Computed values

compound, symmetry, theory, remark, energy relative to the composition-weighted average of CaCr2O6 and CaMo2O6 in their C2/m forms [meV atom⁻¹]
MoCrCaO6, "Cm, monoclinic", PET-OMat-S (machine-learned potential), doubtful: the cell and its end members may not have kept one structure, -22.66